Simulation summary

- intermetallic HfRu, (110) film, thickness of about 11 Å, with substitution of the outermost Hf by Be: PBEsol+SOC density of states within about 0.2 eV of the Fermi energy 0.532 states/eV per atom
- tetragonal CoPtGeSi (1 1 0) surface (P4mm, No. 99), 4.6-Å-thick slab: DFT (LDA) density of states within about 0.2 eV of the Fermi energy 0.849 states/eV per atom
- monoclinic Li4H3O3Br (P21/m, No. 11), Co_Li center (site 1 of 3), 12.5% Co substitution: DFT-PBE lattice parameter along the a axis 5.397 Å, lattice constant b 7.665 Å, length of lattice vector c 6.583 Å, average distance from the dopant site to its 3 nearest neighbors 2.148 Å, relative change in volume per atom -0.067 %
- MgTe (P63mc), (10-10) surface, 4.0 Å film: vdW-DF-cx (remark: doubtful: it includes the strain energy of another functional's geometry) γ_surf 0.43 J/m^2
- orthorhombic HfNbTa4Si12 (hafnium niobium tantalum silicide) (I222, No. 23): DFT-PBEsol density of states within about 0.4 eV of the Fermi energy 0.285 states/eV per atom, energy relative to the composition-weighted average of HfTa2Si6 and NbTa2Si6 in their C222 forms 0.655 meV atom⁻¹
- hexagonal intermetallic HfNi3 (P63/mmc, No. 194), Ta_Hf center, 1-in-6 replacement: DFT-PBE lattice parameter along the a axis 5.247 Å, length of lattice vector c 4.302 Å, average distance from the dopant site to its 12 nearest neighbors 2.620 Å, relative change in volume per atom -0.816 %
- rhombohedral intermetallic Fe3Ni2 (0001) surface (R-3m, No. 166), 4.0-Å-thick slab: DFT-PBEsol magnetic moment 1.96 μ_B/atom
- monoclinic intermetallic AlCu (C2/m, No. 12): DFT (LDA) (remark: doubtful: it includes the strain energy of another functional's geometry) heat of formation -0.13 eV/atom; vs expt.: AlCu (η2, C2/m): formation enthalpy -39.9 kJ/mol
- niobia, sheet: DFT-PBE electron affinity χ 6.43 eV
- CuPt-ordered In2AsSb (11-20) surface (R3m, No. 160), 8.9-Å-thick slab: DFT-PBEsol γ_surf 0.44 J/m^2
- monoclinic Pb5Se4Te (1 0 0) surface (C2/m, No. 12), 6.3-Å-thick slab: HSE06@PBE electron affinity χ 3.94 eV
- monoclinic Cd2Sn2SSe3 (Pm, No. 6), Ga_Cd center (next to 6 Se), 12.5% Ga substitution: rev-vdW-DF2 lattice parameter along the a axis 4.108 Å, lattice constant b 4.117 Å, length of lattice vector c 11.59 Å, average distance from the dopant site to its 6 nearest neighbors 2.897 Å, relative change in volume per atom -0.409 %
- MnBi2Te4 (R-3m), sheet, 1 layer: PBE+D3(BJ) (remark: not the ground state) cleaving energy 0.44 J/m^2
- ZrSiC2 (R3m): DFT-PBEsol lattice parameter along the a axis 3.291 Å, length of lattice vector c 67.27 Å
- C40 niobium disilicide (0001) surface, 8.8-Å-thick slab: revPBE density of states within about 0.2 eV of the Fermi energy 0.764 states/eV per atom
- cubic intermetallic TaNb3 (1 1 0) surface (Fm-3m, No. 225), 4.6-Å-thick slab: DFT-PBEsol density of states within about 0.2 eV of the Fermi energy 1.303 states/eV per atom
- bct indium metal (0 0 1) surface, 14.0-Å-thick slab: DFT-PBEsol γ_surf 0.53 J/m^2; vs expt.: In (I4/mmm): mean surface energy 0.674 J/m² (high temperature, near melting point)
- triclinic In5AlSb6 (indium aluminum antimonide) (P1, No. 1), Cd_In center (site 1 of 5), 1-in-10 replacement: DFT-PBE lattice parameter along the a axis 4.620 Å, lattice constant b 8.016 Å, length of lattice vector c 12.31 Å, average distance from the dopant site to its 4 nearest neighbors 2.831 Å, relative change in volume per atom -0.578 %
- tetragonal BST 50/50 (I4mm, No. 107): DFT-PBEsol mean electronic dielectric constant ε_∞ 6.252, orientationally averaged refractive index in the long-wavelength limit 2.501; vs expt.: Ba0.5Sr0.5TiO3 (alloy, Pm-3m): electronic permittivity 5.72 (298 K, square of refractive index, film deposited at 40% OMR, refractive index squared), refractive index 2.45 (film, at 470 nm, 298 K)
- trigonal NbSSe (P-3m1, No. 164): DFT-PBE (remark: doubtful) density of states within about 0.4 eV of the Fermi energy 0.675 states/eV per atom
- monoclinic Zr2SSe3 (Cm, No. 8), sheet, 2 monolayers: PBE0@PBE theoretical energy gap 2.07 eV
- monoclinic Sb2AsS2 (1 1 0) surface (C2/m, No. 12), 14.7-Å-thick slab: DFT-r2SCAN (remark: doubtful: it includes the strain energy of another functional's geometry) γ_surf 0.52 J/m^2
- LaGaO3 (Imma), neutral La vacancy, 30-atom cell: DFT-r2SCAN cell spin magnetic moment 3 μ_B, maximum local spin moment 0.608 μ_B
- MoWSi4 (Cmmm), (100) surface, 4.5 Å film: DFT-r2SCAN work function 4.21 eV